DFT results

Compound  Space group  System  Theory  Result
cubic NbMo  Pm-3m  -  PET-OMat-S (machine-learned potential)  shear modulus (VRH average) 55.77 GPa; aggregate Young's modulus Y (VRH) 153.8 GPa; elastic stiffness constant C11 335.4 GPa; elastic stiffness constant C12 148.9 GPa; elastic stiffness constant C44 39.01 GPa; polycrystalline Poisson's ratio ν (Hill average) 0.379
orthorhombic SnSi₁₁  Pmm2  -  GFN1-xTB (tight binding)  atomic volume 22.6 Å^3/atom
hexagonal Li₃Bi  P6₃/mmc  -1.6% [0001] uniaxial strain  GLLB-SC  directional harmonic mean hole mass ⟨1/mh*⟩⁻¹ 0.305 m_0
cubic Cs₂PdAuF₆  Fm-3m  -  PBE  density ρ 6.212 g cm⁻³; nearest-neighbor distance averaged over all atoms 2.362 Å; lattice constant a 9.006 Å; average of the 6 shortest interatomic distances from the Au site 2.379 Å